Simulation summary

crystal, symmetry, case, theory, result
Cs2Ge2Cl3I3, P-4m2, -, GGA-PBE, lowest optical phonon at the zone centre (negative if imaginary) -178.9 cm⁻¹
Pd-Al compound Pd3Al7, Im-3m, -, EAM (force field), lowest optical phonon at the zone centre (negative if imaginary) -68.95 cm⁻¹
Ta-Co-Ag compound TaCo2Ag, Fm-3m, -, GGA-PBE, lowest optical phonon at the zone centre (negative if imaginary) 153.3 cm⁻¹
tetragonal zirconium oxide sulfide, -, -3% uniaxial strain along [110], GGA-PBE, lowest optical phonon at the zone centre (negative if imaginary) 159.8 cm⁻¹
beta-tin elemental silicon, -, +2% biaxial strain in the (001) plane, PET-OMAD-S (machine-learned potential), lowest optical phonon at the zone centre (negative if imaginary) 128.7 cm⁻¹
AgNa4F3Br2, Immm, -, GGA-PBEsol, lowest optical phonon at the zone centre (negative if imaginary) -96.89 cm⁻¹; mean electronic relative permittivity 2.822
Nb-Mo compound NbMo3, P2/m, -, PET-OMAD-S (machine-learned potential), lowest optical phonon at the zone centre (negative if imaginary) 174.9 cm⁻¹
TiWO5, Amm2, -, CHGNet 0.3.0 (machine-learned potential), lowest optical phonon at the zone centre (negative if imaginary) -417.6 cm⁻¹
LiIn3As2Se2, P-4m2, -, GGA-PBEsol, lowest optical phonon at the zone centre (negative if imaginary) 43.22 cm⁻¹
MgZnTe2 (magnesium zinc telluride), P3m1, -, r²SCAN, lowest optical phonon at the zone centre (negative if imaginary) 41.35 cm⁻¹
SiGe, Imm2, -2.25% biaxial strain in the (100) plane, Tersoff (force field), lowest optical phonon at the zone centre (negative if imaginary) 151.4 cm⁻¹
cubic lead(II) zirconate, Pm-3m, at 2 GPa, GGA-PBEsol, lowest optical phonon at the zone centre (negative if imaginary) -134.5 cm⁻¹